Computed values

WMoTe4, sheet by HSE03 -> theoretical band gap 1.38 eV
NbBiSr$_2$O$_6$ (space group I4/m, no. 87) by HSE06@PBE -> theoretical band gap 3.48 eV
ordered ZrS$_{1.5}$Te$_{0.5}$ (space group R$\bar{3}$m, no. 166) by LDA (remark: doubtful: it includes the strain energy of another functional's geometry) -> formation energy per atom -1.48 eV/atom
BiSbTe$_3$ (space group R3m, no. 160), uniaxial [11$\bar{2}$0] strain of +1.5%, laterally clamped by LDA -> strain energy E$_s$ 1.832 meV per atom, longitudinal stress in uniaxial tension (+) or compression (−) 1.190 GPa